{"formula": "MgS₄TeZn₄", "sg": "I4̄m2", "xc": "PBEsol", "directionally averaged hole effective mass (harmonic mean) [m0]": 0.469}
{"formula": "LiNbO3-type lithium metatantalate", "case": "+1.12% shear strain between [0001] and [11-20]", "xc": "SOGGA", "remark": "doubtful", "directionally averaged hole effective mass (harmonic mean) [m0]": 2.318}
{"formula": "Mg2Pb3S3Se2", "sg": "Imm2", "case": "at 4 GPa", "xc": "r2SCAN", "directionally averaged hole effective mass (harmonic mean) [m0]": 0.248}
{"formula": "CsHgSe₃Y", "sg": "Cmcm", "case": "+0.75% uniaxial strain along [010]", "xc": "TASK", "remark": "doubtful", "directionally averaged hole effective mass (harmonic mean) [m0]": 0.593}